At the PW91 level, HfZr2TiO8 (I-42m) (remark: doubtful: it includes the strain energy of another functional's geometry) shows a ΔE_mix vs. I-42m Zr3TiO8 and I-42m Hf3TiO8 of 0.333 meV atom⁻¹.